Computed values

Compound  Space group  System  Method  Remark  Result
barium tungsten nitride (Ba₃W₂N₆)  I4/mmm  -  DFT (r2SCAN)  -  mass density 7.813 g cm⁻³; ⟨dNN⟩ 2.179 angstrom; lattice parameter a 4.029 angstrom; c-axis length 22.62 angstrom; d_avg (Ba site to first-shell neighbours) 2.845 angstrom
In₅Ga₂As₂Sb₅  R3m  at 3 GPa  DFT-PBEsol  -  cell volume per atom 29.4 Å³ per atom
Ta2Ir5Co  Amm2  +0.5% biaxial strain in the (001) plane  DFT-PBEsol  -  density of states N(E) averaged over approximately EF ± 0.2 eV 0.468 states/eV per atom; energy relative to the unstrained structure 1.450 meV/atom; mean in-plane stress (negative in compression) 3.371 GPa
In₃Ga₄BSb₈  P3m1  -  PET-OMAD-S (machine-learned potential)  -  lowest Γ-point phonon frequency excluding acoustic modes (imaginary reported as negative) 19.47 cm⁻¹
CAsF₅N₂OS₂  P2₁/c  -  HISS  doubtful  electron effective mass 6.35 mₑ
NbIr₈ intermetallic  I4/mmm  -  DFT-PBEsol  -  density of states N(E) averaged over approximately EF ± 0.2 eV 0.882 states/eV per atom
copper mercury indium sulfide (Cu₂HgIn₂S₅)  Cm  -  MACE-MPA-0 (machine-learned potential)  -  cell volume per atom 23.0 Å³ per atom
Hf2Ti2SnS10  C2/m  -  MS1  doubtful: it includes the strain energy of another functional's geometry  heat of formation -1.25 eV/atom